First-principles data

With r²SCAN+rVV10, we obtain for a two-dimensional (2D) nanosheet of orthorhombic YCuMnTe3 (Cmcm) (2 ML) a work function of 4.57 eV. Calculations on a S dopant on a Se site in cubic Ni3Bi2Se2 (I213) (1 out of 8) with optB88-vdW (remark: doubtful: it includes the strain energy of another functional's geometry) yield a substitution energy of -0.63 eV. Calculations on a neutral Se vacancy (site 4 of 4) in NbWMo2Se8 (Imm2) (24-atom cell) with r²SCAN (remark: doubtful: the average over energy may be far from the value at the Fermi level itself, and can even change the other way) yield a mean density of states in a window of roughly ±0.4 eV centred on EF of 0.166 states/eV per atom. Calculations on the NbO-type WN (110) surface (slab thickness = 6.7 Å) with HSE yield a calculated energy band gap of 0.00 eV. With r²SCAN, we obtain for hexagonal VNi6Ge6 (P6/mmm) a volume per atom of 12.9 Å³/atom. Calculations on monoclinic Sc6Se2S3 (C2/m) with HISS yield a mean density of states in a window of roughly ±0.4 eV centred on EF of 0.387 states/eV per atom. With r²SCAN, we obtain for La2NiAgZn (P21/m) a mean density of states in a window of roughly ±0.2 eV centred on EF of 0.765 states/eV per atom. Calculations on hexagonal Hf3Zr3GaBi2 (P-62m) with GGA-PBEsol yield a mean density of states in a window of roughly ±0.2 eV centred on EF of 0.376 states/eV per atom, a Voigt–Reuss–Hill shear modulus of 56.90 GPa, an isotropic Young's modulus in the Voigt–Reuss–Hill (VRH) scheme of 146.7 GPa, a C11 of 198.6 GPa, a C12 of 86.65 GPa and a C13 of 83.18 GPa. With GGA-PBEsol, we obtain for the trigonal SrAu2AgZn2 (10-10) surface (P-3m1) (slab thickness = 7.7 Å) a work function of 4.40 eV. Calculations on the trigonal BaTlAs (11-20) surface (P3m1) (slab thickness = 11.5 Å) with r²SCAN+D4 yield an E_vac − E_CBM of 2.80 eV. With PET-OMat-S (machine-learned potential), we obtain for BaIr (P63/mmc) a formation enthalpy of -0.22 eV/atom. With GGA-PBEsol, we obtain for a neutral Cd vacancy (site 2 of 6) in Cd2SSe (Pmm2) (32-atom cell, from the pure elements) a formation energy of 3.81 eV.